With r2SCAN+rVV10, we obtain for the band of the Si-H stretch of SiH bonded to Ge and two Si (one mode per cell) at the reacting site before the step Cl* + H* → HCl(g) (at two bonded surface atoms (Ge-Cl and Ge-H)) on otherwise hydrogen-covered silicon (110) face (cell covering 1.3 square nanometres) (remark: not checked against measurements) a per-cell infrared absorption intensity for light polarized normal to the surface of 6.1 km/mol. Calculations on the band of the antisymmetric deformation of CH3 bonded to C (4 modes per cell) at the reacting site after the step O-SiMe3* + AlMe2(OiPr) → O-AlMe(OiPr)* + SiMe4 (earlier: SiMe3(NMe2) binds at O-H and loses NMe2 as HNMe2) on (101) surface of α-cristobalite SiO<sub>2</sub> with 4.9 Q³ silanols/nm² (cell covering 1.6 square nanometres) with GGA-PBEsol (remark: not checked against measurements; the product may have lower forms) yield a per-cell infrared absorption intensity for light polarized normal to the surface of 4.1 km/mol.